compound	symmetry	system	theory	result
HfNiSi₃	Cmmm, no. 65	(010) facet, d_slab = 10.1 Å	DFT (LDA)	WF 5.45 eV
La₆SnO₁₂	R3̄, no. 148	neutral native La interstitial (Laᵢ), 38-atom host supercell	DFT (r2SCAN)	max. displacement of host atoms 0.480 Å
BaAgP	P6₃/mmc, no. 194	(112̄0) facet, d_slab = 4.4 Å	DFT (r2SCAN)	EA 2.18 eV
MnFe4B2P	Fmmm	Cr substituting for Mn, 1 in 4	DFT (r2SCAN)	density of states N(E) averaged over approximately EF ± 0.4 eV 0.528 states/eV per atom; DOS spin polarization near EF -22.68 %; total spin magnetic moment of the cell 42.12 μB; maximum spin magnetic moment on a single atom 2.783 μB
Ca₂InGaPN	Imm2, no. 44	-	DFT (r2SCAN)	density of states N(E) averaged over approximately EF ± 0.4 eV 0.176 states/eV per atom; mixing enthalpy with respect to P4mm Ca₂InGaN₂ and P4mm Ca₂InGaP₂ 94.31 meV atom⁻¹
Hf₅GaSb₃	P6₃/mcm, no. 193	Bi atom occupying a Sb lattice site (Bi_Sb), substitution level 1/12	MS0	density of states N(E) averaged over approximately EF ± 0.4 eV 0.405 states/eV per atom
ordered SnSe₀.₂₅Te₀.₇₅	P2/c, no. 13	(110) facet, d_slab = 11.1 Å	rev-vdW-DF2	theoretical smallest direct gap 0.436 eV
Sr₂OPo	P4/nmm, no. 129	(001) facet, d_slab = 9.5 Å	r2SCAN+D3(BJ)	ionisation energy 4.50 eV